Calculated properties

r²SCAN+U gives Cr2O3F in P21 a formation energy of -2.37 eV atom⁻¹.
Experiment gives ZnSiO3 (phase not stated) a formation enthalpy of -1260 kJ/mol, or -2.612 eV/atom (298 K). r²SCANh gives ilmenite-type ZnSiO3 in R-3 a formation energy of -2.41 eV atom⁻¹.
DFT-r2SCAN gives GdPtAl in Pnma a formation energy of -1.18 eV atom⁻¹.
DFT-r2SCAN predicts that intermetallic CaPtBe in P63/mmc (spin polarization neglected) has a formation energy of -0.74 eV atom⁻¹.